Within r²SCAN, the (110) surface plane of tetragonal MgAl2SnN4 (magnesium aluminum tin nitride) (space group I-4, #82) is found to have a surface energy γ of 3.1 J/m2. Within r²SCAN, the (11-22) surface of Ni5CuGe3 (space group P63/mcm) (no spin) is found to have a surface energy γ of 1.4 J/m2. Within r2SCAN+rVV10, hexagonal Zr2TeI2 (0001) (space group P63/mmc, #194) is found to have a surface energy γ of 0.1 J/m2. The (20-1) surface plane of triclinic Zr12O23 (zirconium oxide) (space group P1, #1) was studied in r²SCAN, where its surface energy γ equals 1.2 J/m2. Within r²SCAN, the (010) surface plane of monoclinic AgHgVO4 (silver mercury vanadium oxide) (space group C2/c, #15) is found to have a surface energy γ of 0.3 J/m2. Within r²SCAN, the (11-20) surface of wurtzite AlSb (space group P63mc) is found to have a surface energy γ of 0.6 J/m2. The (001) surface plane of tetragonal RbCd2AlTe4 (rubidium cadmium aluminum telluride) (space group I-42m, #121) was studied in r2SCAN+rVV10, where its surface energy γ equals 0.3 J/m2. Within r2SCAN+U, the (010) surface of NdCuO3 (space group Pnma) is found to have a surface energy γ of 1.1 J/m2.